With r²SCAN+U, we obtain for CuCdO₂ (No. 123) an energy of formation of -0.94 eV per atom.
Calculations on YAgO2 (P21/c) with DFT-r2SCAN yield an energy of formation of -2.40 eV per atom.
Calculations on La3PS2 (Immm) with DFT-r2SCAN yield an energy of formation of -2.28 eV per atom.
With DFT-r2SCAN, we obtain for ZnIn₆Pb₄ (No. 139) an energy of formation of 0.02 eV per atom.
With DFT-r2SCAN, we obtain for CaLaIn6 (Fm-3m) an energy of formation of -0.49 eV per atom.
With DFT-r2SCAN, we obtain for Ba₂Ta₅O₉ (No. 123) an energy of formation of -2.83 eV per atom.
With DFT-r2SCAN, we obtain for Fe₂RuTe₆ (No. 162) an energy of formation of -0.12 eV per atom.
With DFT-r2SCAN, we obtain for Li3Ti4NbO12 (R3) an energy of formation of -3.04 eV per atom.
With DFT-HSE06, we obtain for KCuZnP₄ (No. 22) an energy of formation of -0.31 eV per atom.
With DFT-r2SCAN, we obtain for Mg₁₃GeO₁₂ (No. 129) an energy of formation of -2.71 eV per atom.
Calculations on tetragonal zinc(II) fluoride with DFT-r2SCAN yield an energy of formation of -2.59 eV per atom. When it is measured, the formation enthalpy is -764.4 kJ/mol (298 K, fluorine bomb calorimetry).
Calculations on LaGaN2 (P3121) with DFT-r2SCAN yield an energy of formation of -1.08 eV per atom.
Calculations on Rb₄Re₂O₉ (No. 1) with DFT-r2SCAN yield an energy of formation of -1.98 eV per atom.
Calculations on CoBe2Si3 (I4cm) with DFT-r2SCAN yield an energy of formation of 0.00 eV per atom.
Calculations on Cs2Cd3Te4 (Pnma) with r²SCAN+rVV10 yield an energy of formation of -0.86 eV per atom.
With DFT-r2SCAN, we obtain for TaAlSi (Fdd2) an energy of formation of -0.38 eV per atom.
With r²SCAN+rVV10, we obtain for zinc-blende gallium(III) antimonide (No. 216) an energy of formation of -0.21 eV per atom. As measured, GaSb (F-43m) has a formation enthalpy of -9.9 kcal/mol, or -0.215 eV/atom (298 K).
Calculations on TlCuO (No. 88) with r²SCAN+U yield an energy of formation of -0.62 eV per atom.
Calculations on FeTi₆SbO₁₆ (No. 12) with DFT-r2SCAN yield an energy of formation of -2.88 eV per atom.
With DFT-r2SCAN, we obtain for Zr₃B₄N (No. 166) an energy of formation of -1.25 eV per atom.
Calculations on PtGe₂O₆ (No. 136) with DFT-r2SCAN yield an energy of formation of -1.41 eV per atom.
Calculations on PtSnO4 (P21212) with DFT-r2SCAN yield an energy of formation of -1.23 eV per atom.
Calculations on MgBeSiS₄ (No. 82) with r²SCAN+rVV10 yield an energy of formation of -1.13 eV per atom.
With r²SCAN+rVV10, we obtain for Ba₄Bi₂Te (No. 122) an energy of formation of -1.49 eV per atom.
With DFT-r2SCAN, we obtain for CaNd₃Te₄ (No. 166) an energy of formation of -1.72 eV per atom.
Calculations on Ba₄PbBi₂SnO₁₂ (No. 83) with DFT-r2SCAN yield an energy of formation of -2.09 eV per atom.
Calculations on KNa₂PO₄ (No. 33) with DFT-PBEsol yield an energy of formation of -2.24 eV per atom.
With DFT-r2SCAN, we obtain for Sr₂AgZn₂V₃O₁₂ (No. 142) an energy of formation of -2.46 eV per atom.
With DFT-r2SCAN, we obtain for Be₁₀O₇N₂ (No. 156) an energy of formation of -2.48 eV per atom.
Calculations on MgB₂C₂ (No. 60) with DFT-r2SCAN yield an energy of formation of -0.20 eV per atom.
With DFT-r2SCAN, we obtain for CaOs₂O₆ (No. 162) an energy of formation of -1.67 eV per atom.
With DFT-r2SCAN, we obtain for LuZrCdTl₅ (No. 99) an energy of formation of -0.07 eV per atom.